## NiRh5 (P-6m2)
GGA-PBEsol results
density of states within about 0.2 eV of the Fermi level: 1.719 states/eV per atom
spin polarisation near the Fermi level: -2.05 %
shear modulus (Hill average): 110.3 GPa
Young's modulus (Hill average): 292.0 GPa
elastic constant C11: 459.8 GPa
elastic constant C12: 179.9 GPa

## YIn<sub>2</sub>S<sub>3</sub> (P-3m1)
WC results
density of states within about 0.2 eV of the Fermi level: 0.377 states/eV per atom
shear modulus (Hill average): 24.27 GPa
Young's modulus (Hill average): 63.00 GPa
elastic constant C11: 81.77 GPa
elastic constant C12: 27.57 GPa
elastic constant C13: 39.71 GPa

## Ba<sub>2</sub>HgAuAs<sub>2</sub> (P-6m2)
r²SCAN+SOC results
density of states within about 0.2 eV of the Fermi level: 0.674 states/eV per atom

## La<sub>2</sub>PdGa (P4/mmm)
r²SCAN results
density of states within about 0.2 eV of the Fermi level: 0.573 states/eV per atom
mean Fermi velocity: 4.077 10⁵ m/s
Drude plasma energy (mean over directions): 3.506 eV
Drude plasma energy (in the basal plane): 3.659 eV
Drude plasma energy (along c): 3.178 eV
resistivity times mean free path, ρλ (mean over directions): 21.37 10⁻¹⁶ Ω m²